Simulation summary

Formula  Symmetry  Functional  Result
Co4PdPt5  P4/mmm, no. 123  DFT (r2SCAN)  magnetisation 0.89 T; spin polarisation at Fermi level -55 %
KLiRhCl6  P312, no. 149  r2SCAN+rVV10  magnetisation 0.051 T; spin polarisation at Fermi level -100 %
Li3EuMnN3  R-3, no. 148  DFT (r2SCAN)  magnetisation 0.91 T
RbPuO3(SeO3)  P1  DFT (r2SCAN)  magnetisation 0.066 T